1. the gas-phase protolysis Ni(tmeda)Cl2 + CH3CH(CH3)OH → Ni(CH3CH(CH3)O)(tmeda)Cl + HCl, tmeda: tetramethylethylenediamine: ωB97X-D3(BJ) Ni-O distance (new bond in the first product) 1.87 Å, Ni-O Mayer bond order (new bond in the first product) 0.73, Hirshfeld charge on the Ni in the first product 0.30 e, H-Cl distance (new bond in the second product) 1.28 Å, H-Cl Mayer bond order (new bond in the second product) 0.99